{"formula": "SiO2 on Si(001) (model 2)", "case": "Si dangling bond (backed by three Si, a model of the Pb1 centre) near the interface, 1.1 Å into the Si from interface 2, total charge 0, reaction: Si• + HF → Si-F + H", "xc": "r²SCAN", "remark": "one path at one site in one model; an end point may not be fully relaxed; not checked against measurements", "reaction energy ΔEr with non-interacting reactants and non-interacting products [eV]": 0.44}
{"formula": "Ga dangling bond (two As and one O neighbours) near the interface of Al2O3 on Ga-terminated GaAs(001)", "case": "0.5 Å into the GaAs from interface 2, the lower cation-terminated (001) face of GaAs against Al2O3, total charge 0, reaction: Ga• + H2 → Ga-H + H", "xc": "r²SCAN", "remark": "one path at one site in one model; not checked against measurements", "reaction energy ΔEr with non-interacting reactants and non-interacting products [eV]": 1.39}
{"formula": "Si_2O≡Si dangling bond near the Si(001)/Al2O3 interface", "case": "0.6 Å into the Si from interface 1, the upper (001) face of Si against Al2O3, total charge 0, reaction: Si• + HCl → Si-Cl + H", "xc": "HSE06", "remark": "one path at one site in one model; not checked against measurements", "reaction energy ΔEr with non-interacting reactants and non-interacting products [eV]": 1.08}
{"formula": "Si_2O≡Si dangling bond near the Si(001)/HfO2 interface", "case": "0.6 Å into the Si from interface 2, the lower (001) face of Si against HfO2, total charge 0, reaction: Si• + HF → Si-F + H", "xc": "HSE06", "remark": "one path at one site in one model; not checked against measurements", "reaction energy ΔEr with non-interacting reactants and non-interacting products [eV]": -0.21}
{"formula": "a Si dangling bond (backed by three N) near the interface of Si3N4 on the polar faces of Al0.25Ga0.75N", "case": "1.0 Å into the amorphous Si3N4 from interface 2, the N face, (000-1), of Al0.25Ga0.75N against Si3N4, total charge 0, reaction: Si• + HCl → Si-Cl + H", "xc": "LC-ωPBE", "remark": "one path at one site in one model; the dangling bond's spin starts on another atom; not checked against measurements", "reaction energy ΔEr with non-interacting reactants and non-interacting products [eV]": 0.58}
{"formula": "SiO2 on strained Si0.5Ge0.5(001), lattice-matched in-plane to Si", "case": "Si dangling bond (backed by two Si and one Ge, a centre of the Pb family) near the interface, 0.9 Å into the Si0.5Ge0.5 from interface 1, total charge 0, reaction: Si• + H2 → Si-H + H", "xc": "HISS", "remark": "one path at one site in one model; the same calculation in HSE06 missed its lab check", "reaction energy ΔEr with non-interacting reactants and non-interacting products [eV]": 1.03}
{"formula": "dangling bond on an N atom bonded to two Si, near Si3N4/polar-GaN interfaces", "case": "1.8 Å into the amorphous Si3N4 from interface 2, the N face, (000-1), of GaN against Si3N4, total charge 0, reaction: N• + H2 → N-H + H", "xc": "HISS", "remark": "one path at one site in one model; an end point may not be fully relaxed; not checked against measurements", "reaction energy ΔEr with non-interacting reactants and non-interacting products [eV]": -0.26}